First-principles data

According to MPB, on r2SCAN with the gap of HSE06, SnHf2O6 [P2_1/c] (gap: HSE06) has a short-wavelength limit of anomalous group-velocity dispersion in a waveguide of 545 nm.

According to MPB, on r2SCAN with the gap of HSE06, calcite-type aluminum orthoborate has a short-wavelength limit of anomalous group-velocity dispersion in a waveguide of 485 nm.

At the MPB, on r2SCAN with the gap of HSE06 level, rubidium tetracyanoborate (RbBC4N4) [I4_1/a] shows a short-wavelength limit of anomalous group-velocity dispersion in a waveguide of 861 nm.

At the MPB, on r2SCAN with the gap of HSE06 level, AlLu3O6 [Ia-3] shows a short-wavelength limit of anomalous group-velocity dispersion in a waveguide of 581 nm.

According to MPB, on r2SCAN with the gap of G₀W₀@r2SCAN, Al2GaBO6 [Pna2_1] (gap: G0W0) has a short-wavelength limit of anomalous group-velocity dispersion in a waveguide of 472 nm.

At the MPB, on r2SCAN with the gap of HSE06 level, TiHfMg2O6 [R3] shows a short-wavelength limit of anomalous group-velocity dispersion in a waveguide of 611 nm.

According to MPB, on r2SCAN with the gap of HSE06, calcium silicon nitride (CaSiN2) [P2_12_12_1] has a short-wavelength limit of anomalous group-velocity dispersion in a waveguide of 577 nm.

At the MPB, on r2SCAN with the gap of HSE06 level, huttonite (thorium orthosilicate) shows a short-wavelength limit of anomalous group-velocity dispersion in a waveguide of 514 nm.

According to MPB, on r2SCAN with the gap of HSE06, SnGe2O6 [P4_2/mnm] has a short-wavelength limit of anomalous group-velocity dispersion in a waveguide of 546 nm.

At the MPB, on r2SCAN with the gap of HSE06 level, Zn3BeSi4N8 [P21] shows a short-wavelength limit of anomalous group-velocity dispersion in a waveguide of 514 nm.

At the MPB, on r2SCAN+rVV10 with the gap of HSE06 level, wurtzite CdSe [P63mc] shows a short-wavelength limit of anomalous group-velocity dispersion in a waveguide of 1104 nm.

According to MPB, on r2SCAN+rVV10 with the gap of HSE06, diindium pentatelluride(I) (remark: the shortest wavelength that was tried) has a short-wavelength limit of anomalous group-velocity dispersion in a waveguide of 1037 nm.

At the MPB, on r2SCAN with the gap of HSE06 level, AlSi4C4N [Cmc21] shows a short-wavelength limit of anomalous group-velocity dispersion in a waveguide of 504 nm.

At the MPB, on r2SCAN with the gap of HSE06 level, Ta3Al5La2Sr6O24 [R-3m] shows a short-wavelength limit of anomalous group-velocity dispersion in a waveguide of 576 nm.

According to MPB, on r2SCAN with the gap of HSE06, Ta2Al3LaSr2Ba2O15 [R-3m] has a short-wavelength limit of anomalous group-velocity dispersion in a waveguide of 574 nm.

At the MPB, on r2SCAN with the gap of HSE06 level, magnesium orthotellurate (Mg3TeO6) [Ia-3] shows a short-wavelength limit of anomalous group-velocity dispersion in a waveguide of 667 nm.

According to MPB, on r2SCAN+rVV10 with the gap of HSE06, GaCuSi2N4 [Pc] has a short-wavelength limit of anomalous group-velocity dispersion in a waveguide of 563 nm.

According to MPB, on r2SCAN with the gap of HSE06, Mo3Ta2Lu2Ca3O20 [P2/c] has a short-wavelength limit of anomalous group-velocity dispersion in a waveguide of 586 nm.

At the MPB, on r2SCAN with the gap of HSE06 level, GaAl3O6 [Ia-3] shows a short-wavelength limit of anomalous group-velocity dispersion in a waveguide of 524 nm.

According to MPB, on r2SCAN with the gap of HSE06, SnHfGeO6 [P4_2nm] has a short-wavelength limit of anomalous group-velocity dispersion in a waveguide of 547 nm.

According to MPB, on r2SCAN with the gap of HSE06, Sn2Ge3SiO12 [Cmm2] has a short-wavelength limit of anomalous group-velocity dispersion in a waveguide of 528 nm.

According to MPB, on r2SCAN with the gap of HSE06, B22P3S4 [P-3m1] has a short-wavelength limit of anomalous group-velocity dispersion in a waveguide of 505 nm.

According to MPB, on r2SCAN+rVV10 with the gap of HSE06, ZrLa2S5 [Pnma] has a short-wavelength limit of anomalous group-velocity dispersion in a waveguide of 768 nm.

At the MPB, on r2SCAN+rVV10 with the gap of HSE06 level, NaSiB6 [Cmce] shows a short-wavelength limit of anomalous group-velocity dispersion in a waveguide of 563 nm.